First-principles data

H-substituted SnO$_2$ (P42/mnm, O-site dopant fraction x = 2.08%, N_H = 1.1×10²¹ cm⁻³), periodic array of neutral dopants, at the undoped r2SCAN lattice, no spin-orbit coupling / HSE06 on r2SCAN geometries (remark: not checked against measurements; the Fermi level is uncertain) / Fermi energy E$_F$ above the conduction-band minimum (CBM): 0.985 eV
otherwise clean Ge(001)-2×1 with one Sb atom as the first atom's dimer partner, reaction H* + H* → H2(g) (recombinative desorption) at neighbouring atoms of two dimers in one row (Ge-H and Ge-H), 2.56 nm² cell / r2SCAN+rVV10 / zero-point correction to the activation barrier: -0.10 eV / ZPE correction to the reaction energy, with separated products as the final state: -0.13 eV
(01$\bar{1}$2) InF$_3$, reaction In(PMe3)* + 3 F* → In vacancy + InF3(PMe3)(g) at a top In atom (originally bonded to 6 F), 1.17 nm² cell / RPBE//r2SCAN+rVV10 (remark: not checked against measurements) / energy to desorb the etch product: 2.74 eV
alpha-quartz SiO$_2$ (space group P3$_2$21, #154), (P$_{Si}$–Va$_{O}$) defect complex, net spin 1 μB at charge 0 and 0 μB at charge -1, in a metastable form at charge -1 / DFT-HSE06 / (0/-) acceptor level above the valence band: 6.13 eV / (0/-) acceptor level below the conduction band: 1.69 eV
Al-doped Σ3 (111)[1$\bar{1}$0] symmetric tilt grain boundary of fcc Ir, one solute atom per 0.77 nm² / DFT-PBEsol (remark: the same calculation in r2SCAN missed its lab check) / impurity segregation energy from substitutional solution in bulk iridium, energetically most favourable site (negative if bound): -0.16 eV
Ca-doped polar orthorhombic Hf$_{0.5}$Zr$_{0.5}$O$_2$ (Pca2₁) with Ca on 6.25% of cation sites and charge-compensating vacancies on 3.12% of O sites, (001) film at 0% biaxial strain, one quasi-random Hf15Zr15Ca2O62 cell / DFT (LDA) (remark: not checked against measurements) / calculated band gap E$_g$ (counting any defect levels): 3.52 eV
aqueous-phase scission of the silicon–oxygen bond in Si(OSiH$_3$)$_2$(OH)-OSiH$_3$ (a molecular model for SiO$_2$) by the NH$_2$O⁻ ion, 3 further explicit waters, etchant at 1 mol/L, associative path / r2SCAN-D4/SMD//B3LYP-D4 (remark: this method missed its lab check; B3LYP-D4 and ωB97M-V disagree, so the saddle may be misplaced; a lower path may exist) / largest free energy barrier at 25 °C measured from the reactants or any preceding minimum: 64.8 kJ mol⁻¹ / log10 of the per-bond transition state theory rate in s⁻¹ at 25 °C in 1 M etchant: 1.4
Si$_{0.5}$Ge$_{0.5}$(100)(2×1) with two H per dimer (one on each atom), etch step (*Ge)(*GeH)(*Si)SiF + HF(g) → (*GeH)(*Si)SiF2 + *GeH (HF breaking the Si-Ge back bond), at the Si that starts bonded to F at 1.61, Si at 2.36, Ge at 2.39 and Ge at 2.46 Å, whose 2.39 Å bond breaks, 1.22 nm² cell / transition-state theory on HSE06-D3(BJ)//r2SCAN+rVV10 with a ωB97M-V cluster correction (remark: r2SCAN+rVV10 missed its lab check on barriers; one random arrangement of the alloy) / decadic logarithm of the barrier-crossing frequency per vacant site in s⁻¹ from the gas at 1 Torr and 25 °C: -18.0 / decadic logarithm of the barrier-crossing frequency per vacant site in s⁻¹ from the gas at 1 Torr and 250 °C: -9.0 / decadic logarithm of the barrier-crossing frequency per vacant site in s⁻¹ from the gas at 1 Torr and 600 °C: -4.1 / log10 of the elementary-step rate constant in s⁻¹ from the adsorbed state at T = 25 °C: -13.7 / log10 of the elementary-step rate constant in s⁻¹ from the adsorbed state at T = 250 °C: -2.6 / log10 of the elementary-step rate constant in s⁻¹ from the adsorbed state at T = 600 °C: 3.3